Simulation summary

gold (space group Fm-3m), Os_Au / optB86b-vdW on r2SCAN geometries / local magnetic moment on Os 0 μ_B
Ru2Al3 (space group I4/mmm), Os migration by the vacancy mechanism, on Ru's site, paired with a vacancy of Ru / r2SCAN / magnetic moment of the osmium atom in the minimum-energy configuration 0 μ_B / ground-state relaxation volume -0.9 Å3 / closest Os-Al contact in the lowest-energy structure 2.53 Å / closest Os-Ru contact in the lowest-energy structure 2.99 Å